1. YSc3Al2N6 in Cm: r²SCAN+D3(BJ) (remark: doubtful: it includes the strain energy of another functional's geometry) excess enthalpy over a mechanical mixture of C2/m Sc2AlN3 and C2/m Y2AlN3 31.42 meV atom⁻¹